At the MACE-MPA-0 (machine-learned potential) level, GeSi3 in C2/m shows a highest phonon frequency at q = 0 for the cell used in the calculation of 412.2 cm^-1.
According to PET-OMat-S (machine-learned potential), Sc3RuLi2 in P4/mmm has a highest phonon frequency at q = 0 for the cell used in the calculation of 330.4 cm^-1.